{"compound": "clean Ir(111)", "system": "surface Ir atom (bonded to H and 9 Ir, and to Si of the adsorbate; 0.1 Å above the adsorbate-free surface's top heavy atom; one of 2 alike) beside reacted SiH2(NEt2)2 (split into C8H20N2Si (on Ir) and 2 × H (on Ir)), surface concentration Γ = 0.63 nm⁻²", "method": "r2SCAN+rVV10", "remark": "other products may be lower", "length of the Ir–H bond [angstrom]": 1.82, "Ir-Ir bond length (min) [angstrom]": 2.72, "max. Ir-Ir bond distance [angstrom]": 2.81, "interatomic distance of the Ir-Si bond (substrate to adsorbate) [angstrom]": 2.31}